First-principles data

formula, symmetry, theory, result
orthorhombic Cs₂S₂, Immm, r2SCAN+rVV10, magnetic moment 0.0 μB/atom
tetragonal Li₂MnFeO₄, I4̄m2, r²SCAN, density 4.46 g/cm³; cohesive energy 4.85 eV/atom; states at Fermi level 0.12 per eV per atom
orthorhombic Li₃Mg₂OsO₆, Fddd, r²SCAN, volume 9 Å³/atom
MgCoSi, Cmcm, r²SCAN, volume 13 Å³/atom
tetragonal Cs₂KAuF₆, P4/mmm, HSE06, computed least direct gap 2.34 eV
monoclinic RaAl₂Se₄, C2, HSEsol, computed least direct gap 3.45 eV; density 4.34 g/cm³; energy above competing phases 100 meV/atom
tetragonal K₂OsCl₄F₂, I4/mmm, r2SCAN+rVV10, spin polarisation of a current along its best direction 0.0 %; largest altermagnetic splitting 0.00 eV; mean altermagnetic splitting 0.000 eV
cubic Cs₂HgMnF₆, Fm3̄m, r2SCAN+U, formation energy -2.6 eV/atom
TcN, Imm2, r²SCAN, volume 12 Å³/atom
monoclinic Ag₂NiCl₆, C2/m, r²SCAN, volume 22 Å³/atom
monoclinic CdVAsO₆, Cm, r2SCAN+rVV10, magnetic moment 0.0 μB/atom
BaFeSi2O6, C2/c, r2SCAN+U, formation energy -2.9 eV/atom